formula & system & functional & remark & mean effective co-ordination number of gadolinium & average bond length around gadolinium [Å] & mean Gd Bader charge [e] & nearest-neighbor Gd–Gd distance [Å] & separation of the closest Gd–V_O pair [Å] & mean per-bond change in bond vector at large distances from the dopants [Å] \\
\hline
a free-standing (001) film of 6 cation layers cut from polar orthorhombic (Pca21) ZrO2 & polar axis c, 1×2 cell, with 2 × (OH⁻ added on the positive face and H⁺ added on the negative face), doped with 2 Gd for Zr and 1 O vacancy per 53 Å² cell, dopants in the outermost cation layer at the polarization's positive face & r2SCAN+rVV10 & not checked against measurements; includes a lasting rearrangement of the host & 5.9 & 2.325 & 2.15 & 3.70 & 2.45 & 0.02 \\
a free-standing (001) film of 6 cation layers cut from antipolar orthorhombic (Pbca) HfO2 & indexed on a 10.0 × 5.2 × 5.0 Å cell, bare, doped with 2 Gd for Hf and 1 O vacancy per 52 Å² cell, dopants in the outermost cation layer & r2SCAN+rVV10 & not checked against measurements & 5.35 & 2.248 & 2.09 & 5.92 & 2.19 & 0.01 \\